Compound	Symmetry	Functional	Remark	Energy of mixing from Ca and La in the Fm-3m structure [meV/atom]
CaLa	P4/mmm	PBE	doubtful: the cell and its end members may not have kept one structure	101.0